Formula; Symmetry; Method; Cell volume per atom [Å3/atom]
cubic MnGa4; #229; r²SCAN; 17